Simulation summary

indium antimonide (In3Sb2) in P-3m1, (10-10) slab, 8.5 Å thick film / DFT (PBEsol) / work function Φ 4.27 eV
Cu2ZnBr4 in P-42m / r2SCAN meta-GGA / E_form -0.75 eV atom⁻¹
titanium vanadium molybdenum nitride (TiVMo2N4) in P3m1, (11-20) slab, 4.2 Å thick film / EV93 / DOS near E_F (about ±0.2 eV) 0.488 states/eV per atom
Mo5Cr3N8 in P3m1 / optB88-vdW (remark: doubtful: it includes the strain energy of another functional's geometry) / E_form -0.62 eV atom⁻¹
Rb4TeSSe4 in Cm / r2SCAN meta-GGA / hole effective mass (harmonic mean over directions) 2.090 m_e / G_VRH 8.44 GPa / modulus of elasticity (Hill average) 21.32 GPa / mixing energy relative to Rb2TeSe2 and Rb2SSe2 in the Cmc21 structure 2.614 meV per atom / Voigt-Reuss-Hill Poisson ratio ν_VRH 0.263 / longitudinal wave velocity of the polycrystalline aggregate 2.606 km s⁻¹
Ti6AuAs2 in P-62m, (10-10) surface, 6.1 Å film / HSE06 hybrid DFT / computed E_g 0.00 eV
Ca-Cu-Al compound CaCu6Al6 in C2/m, neutral Al monovacancy (site 2 of 3), supercell of 26 atoms / HSEsol / DOS near E_F (about ±0.4 eV) 0.282 states/eV per atom
Ti6BP2 in P-62m, (10-10) surface, 5.6 Å film / r2SCAN meta-GGA / specific surface energy 2.40 J/m2
La-Y-Pt compound LaYPt2 in Amm2 / HSE06 hybrid DFT / computed E_g 0.00 eV
K2Te5 in C2/m, neutral Cu interstitial, 28-atom cell / r2SCAN meta-GGA / greatest distance moved by any host atom 0.238 Å
Sc-Zr-Zn compound ScZr2Zn5 in I4/mmm, (100) slab, 11.1 Å thick film / r2SCAN meta-GGA / work function Φ 4.01 eV
GeTe, Te-site As (2-fold site) in a sheet, sublattice concentration 1/16 / HSE06 hybrid DFT / computed largest energy gap near the Fermi level 1.246 eV / computed ε(lowest unoccupied) − ε(highest occupied) 0.000 eV
Ga2SeS, neutral Ga vacancy (next to 1 Ga, 2 S and 1 Se) in a sheet, 32-atom cell / r2SCAN meta-GGA / net spin magnetization integrated over the cell 1 Bohr magnetons / highest spin moment of any atom 0.127 Bohr magnetons
scandium sulfide (Sc6S5) in C2/m, (110) slab, 10.3 Å thick film / r2SCAN meta-GGA / work function Φ 2.91 eV
α-BiFeO3, Bi-site Cr, sublattice concentration 1/8 / r2SCAN meta-GGA / net spin magnetization integrated over the cell 3 Bohr magnetons / highest spin moment of any atom 3.881 Bohr magnetons
strontium calcium gold nitride (SrCaAuN) in Cmcm / rMS-RPBEl / computed E_g 0.00 eV